{"compound": "Ag1 Bi1 P2 Se6", "space_group": "R3̄, #148", "system": "sheet, 3-layer", "method": "PBE+D3(BJ)", "cleavage energy [J m-2]": 0.4}
{"compound": "B1 GdN", "method": "PBEsol", "a-axis lattice constant [angstrom]": 4.924, "density [g cm⁻³]": 9.525, "average nearest-neighbour interatomic distance [angstrom]": 2.462, "shortest interatomic distance [angstrom]": 2.462, "observed": "a = 4.999 Å, density = 9.1 g/cm³ (cubic, theoretical density)"}
{"compound": "Hf3 O2 Sn2 Zr1", "space_group": "C2, #5", "method": "SCAN", "DOS within ~0.4 eV of EF [states/eV per atom]": 0.550}
{"compound": "CoFe", "space_group": "Cmmm", "system": "(100) surface, 8.3 Å film", "method": "PET-OMat-S (machine-learned potential)", "γ_surf [J m-2]": 2.7}